| Crystal | Space group | Theory | Result |
|---|---|---|---|
| LaNO2Tc | Pmc21, #26 | DFT-r2SCAN | net magnetic moment μ 0.0 μB/atom |
| Li-Mn-Sn compound Li2MnSn | F-43m, #216 | DFT-r2SCAN | D_calc 4.43 g/cc; cohesive energy Ec 2.73 eV atom⁻¹ |